r²SCAN on HSE06 geometries gives the (La_Hf–Ta_Hf) defect complex in ferroelectric orthorhombic HfO2 (charge -1, spin 1/2, about C1 symmetry, nucleus: La with 8 O at 2.21 to 2.89 Å, part of the defect, 3.57 Å from the atom with the most spin) (remark: the electron may be partly the host's own) a site spin magnetisation (Voronoi-cell integration) of 0.019 electrons.
r²SCAN on HSE06 geometries predicts that F on C's site next to Ga on Si's site in 4H-SiC (P63mc) (4H polytype, charge +1, spin 1/2, on the hexagonal site of Si and the quasi-cubic site of C, about C1 symmetry, nucleus: F with 2 Si at 1.87 to 1.88 Å, part of the defect, 2.57 Å from the atom with the most spin) (remark: this charge is never the stable one) has a site spin magnetisation (Voronoi-cell integration) of 0.117 electrons.